monoclinic ordered CuAlSe₀.₅S₁.₅ (space group Pm) by r²SCAN -> electron effective mass 0.70 m_e
NaGeP (space group P63mc) by M11-L -> electron effective mass 0.32 m_e
rhombohedral CdB₂PbO₆ (space group R3̄) by GAM -> electron effective mass 0.51 m_e
tetragonal Cd₂BeSTe₂ (space group I4̄m2) by rSCAN -> electron effective mass 0.16 m_e
Na2PtF6 (space group Fm-3m) by vdW-DF2 -> electron effective mass 1.48 m_e
cubic ScNaCs₂H₆ (space group Fm3̄m) by HSE06 -> electron effective mass 0.74 m_e
tetragonal BaO₂ (space group I4/mmm) by AM05 -> electron effective mass 0.55 m_e
LiLu2TaO6 (space group P21/c) by PBEsol -> electron effective mass 1.25 m_e